Calculated properties

La2PbHfO6 (R-3), at 8 GPa by vdW-DF-cx → reciprocal of the direction-averaged inverse hole effective mass 0.839 m_e
barium titanium tin oxide Ba3Ti2SnO9 (Cmmm) by PBE (remark: doubtful) → reciprocal of the direction-averaged inverse hole effective mass 1.236 m_e
HfZrGe2O8 (Amm2) by PBEsol (remark: doubtful) → reciprocal of the direction-averaged inverse hole effective mass 1.547 m_e
potassium lanthanum zirconium oxide KLaZr2O6 (I-42m), -2.4% biaxial strain in the (001) plane by r2SCAN → reciprocal of the direction-averaged inverse hole effective mass 1.332 m_e, energy relative to the unstrained structure 15.81 meV atom⁻¹, average in-plane normal stress (+ tensile, − compressive) -7.546 GPa
cadmium mercury telluride CdHg5Te6 (P1) by PBEsol → reciprocal of the direction-averaged inverse hole effective mass 0.539 m_e
mercury beryllium sulfide HgBe3S4 (P3m1) by GLLB-SC → reciprocal of the direction-averaged inverse hole effective mass 0.793 m_e
Sn2GeSiO8 (Cmmm) by LDA → reciprocal of the direction-averaged inverse hole effective mass 1.402 m_e
SnGe2SiO8 (Imm2) by PW91 → reciprocal of the direction-averaged inverse hole effective mass 1.382 m_e
ScIn3O6 (R-3) by PBEsol (remark: doubtful) → reciprocal of the direction-averaged inverse hole effective mass 2.292 m_e
anticotunnite sodium sulfide by vdW-DF-C09 → reciprocal of the direction-averaged inverse hole effective mass 0.728 m_e
Ge3Si3N8 (R-3m), +1.5% biaxial strain in the (0001) plane by PBE → reciprocal of the direction-averaged inverse hole effective mass 0.661 m_e, average in-plane normal stress (+ tensile, − compressive) 9.394 GPa
NaBiS2 (sodium bismuth sulfide) (I41/amd), +2% biaxial strain in the (001) plane, other dimensions held by PBEsol → reciprocal of the direction-averaged inverse hole effective mass 0.169 m_e, energy relative to the unstrained structure 8.596 meV atom⁻¹, average in-plane normal stress (+ tensile, − compressive) 2.980 GPa
Si5GeN8 (Pm), +3% biaxial strain in the (001) plane by GFN1-xTB (tight binding) → reciprocal of the direction-averaged inverse hole effective mass 1.812 m_e, energy relative to the unstrained structure 19.97 meV atom⁻¹, average in-plane normal stress (+ tensile, − compressive) 9.011 GPa
CdSSe4 (Pmn21) by PBE+D3(BJ) → reciprocal of the direction-averaged inverse hole effective mass 0.394 m_e
potassium rubidium hydride KRbH2 (P4/mmm) by PBE → reciprocal of the direction-averaged inverse hole effective mass 0.534 m_e, Voigt–Reuss–Hill shear modulus 8.08 GPa, Young's modulus E in the Hill approximation 20.42 GPa, c11 50.91 GPa, c12 -4.01 GPa
Zr3Si3N8 (R3) by PBE → reciprocal of the direction-averaged inverse hole effective mass 1.519 m_e
BiSbSeTe2, two-dimensional (2D) nanosheet by PBE → reciprocal of the direction-averaged inverse hole effective mass 0.311 m_e
PbZrO2Se (P4/mmm), at 15 GPa by PBEsol (remark: doubtful: the cell may not be fully relaxed) → reciprocal of the direction-averaged inverse hole effective mass 0.152 m_e
B2Al2N3P (Pm) by PBEsol → reciprocal of the direction-averaged inverse hole effective mass 0.388 m_e, Voigt–Reuss–Hill shear modulus 110.1 GPa, Young's modulus E in the Hill approximation 279.7 GPa, polycrystalline Poisson's ratio ν (Hill average) 0.270, longitudinal sound velocity v_l (polycrystalline) 10.51 km/s
KCaF3 (Pm-3m) by PBEsol+D3(BJ) (remark: doubtful) → reciprocal of the direction-averaged inverse hole effective mass 3.519 m_e
GeSi2N4 (Pm), -1.2% biaxial strain in the (100) plane by GFN1-xTB (tight binding) → reciprocal of the direction-averaged inverse hole effective mass 1.956 m_e, energy relative to the unstrained structure 3.361 meV atom⁻¹, average in-plane normal stress (+ tensile, − compressive) -3.817 GPa
CsCuCl3 (cesium copper trichloride) (C2221) by SCAN → reciprocal of the direction-averaged inverse hole effective mass 1.687 m_e
KCaHfNbO6 (F-43m) by PBEsol (remark: doubtful) → reciprocal of the direction-averaged inverse hole effective mass 1.395 m_e
indium gallium aluminum selenide InGaAl2Se6 (R3) by PW91 (remark: doubtful: the gap is so narrow that the bands may be inverted) → reciprocal of the direction-averaged inverse hole effective mass 0.499 m_e